Calculated properties

EAM (force field) run on Ti3Mo2Pt [P4/mmm] finished: lowest ω_opt(Γ) (< 0 if imaginary) = 93.27 1/cm
MACE-MPA-0 (machine-learned potential) run on LaTaN2O [Pmc2_1] finished: lowest ω_opt(Γ) (< 0 if imaginary) = 71.50 1/cm
DFT-PBEsol run on Hf2ZnN [R-3m] finished: lowest ω_opt(Γ) (< 0 if imaginary) = 115.2 1/cm
DFT-PBEsol run on MgLa2Zn [Fm-3m] finished: lowest ω_opt(Γ) (< 0 if imaginary) = 92.90 1/cm
DFT-PBEsol run on Hf4CuZn [P4/mcc] finished: lowest ω_opt(Γ) (< 0 if imaginary) = 65.12 1/cm
Stillinger-Weber (force field) run on Hg2Zn3S4Se [I-4m2] finished: lowest ω_opt(Γ) (< 0 if imaginary) = 42.98 1/cm
DFT-PBEsol run on Rh5NiAl4 [P4/mmm] finished: lowest ω_opt(Γ) (< 0 if imaginary) = 76.48 1/cm
DFT-PBEsol run on Mg4CuGa [C2/c] finished: lowest ω_opt(Γ) (< 0 if imaginary) = 68.05 1/cm
DFT-PBEsol run on Tl2PdHgCl6 [C2/m] finished: lowest ω_opt(Γ) (< 0 if imaginary) = 24.86 1/cm, average ε∞ = 4.679, n∞ (orientational average) = 2.163
MACE-MPA-0 (machine-learned potential) run on MgTaIrZn [F-43m] finished: lowest ω_opt(Γ) (< 0 if imaginary) = 84.52 1/cm
PET-OMat-S (machine-learned potential) run on NbRuNiAl [F-43m] finished: lowest ω_opt(Γ) (< 0 if imaginary) = 133.8 1/cm
PET-OMat-S (machine-learned potential) run on Ni2Cu13 [P-1] finished: lowest ω_opt(Γ) (< 0 if imaginary) = 110.4 1/cm
PET-OMat-S (machine-learned potential) run on TiFePt2 [I4/mmm] finished: lowest ω_opt(Γ) (< 0 if imaginary) = 94.19 1/cm
EAM (force field) run on TiNi5Cu2 [I4/mmm] finished: lowest ω_opt(Γ) (< 0 if imaginary) = 141.4 1/cm
MACE-MPA-0 (machine-learned potential) run on PtNi4Cu4 [I4/mmm] finished: lowest ω_opt(Γ) (< 0 if imaginary) = 118.6 1/cm
DFT-PBEsol run on Rb2In2As2O [C2/m] finished: lowest ω_opt(Γ) (< 0 if imaginary) = 57.77 1/cm